{"formula": "Zr2Te3", "sg": "P21/m, no. 11", "xc": "r2SCAN+rVV10", "closest Zr–Te contact distance [Å]": 2.86}
{"formula": "Mg3Sn2", "sg": "R-3c, no. 167", "xc": "DFT (r2SCAN)", "formation energy [eV/atom]": -0.15}
{"formula": "RbErMgCl6", "sg": "P-31c, no. 163", "xc": "r2SCAN+rVV10", "remark": "4f levels left out", "calculated E_gap [eV]": 6.06}
{"formula": "K4N2Br3", "sg": "C2/c, no. 15", "xc": "r2SCAN+rVV10", "DOS effective mass md* of the conduction band [m_e]": 12, "effective density of states in the conduction band at 300 K [cm⁻³]": 1e+21, "energy of the next same-spin conduction band above the lowest conduction band [eV]": 0.00, "energy separation to the opposite-spin conduction band minimum [eV]": 0.28, "hole DOS effective mass [m_e]": 10, "effective valence band density of states (300 K) [cm⁻³]": 8.2e+20}